1. a-InGaZnO (In:Ga:Zn = 3:1:1), O atom (bonded to 1 In, 1 Ga and 1 Zn; 2.83 Å from the defect) at interstitial H (charge -1; as a hydroxyl; nearest metals Zn at 2.3 Å, Zn at 2.4 Å, Ga at 2.5 Å, Ga at 2.6 Å and In at 2.6 Å): r²SCAN (remark: such values missed their lab check; a learned potential made the glass; it may ionize in a larger cell; metals trap two of the electrons, and in HSE06 such forms are almost never as stable as charge +1) nuclear quadrupole coupling constant C_Q of ¹⁷O 4.57 MHz, electric field gradient asymmetry parameter 0.67